Computed values

- FeB-type HfB [Pnma]: r²SCAN bulk modulus B 204 GPa
- SbNOF6 [P-1, triclinic]: the Bethe-Salpeter equation for an X-ray absorption spectrum (on r2SCAN's bands) σ_abs at the first O K-edge XAS peak (BSE) 9.95 Mb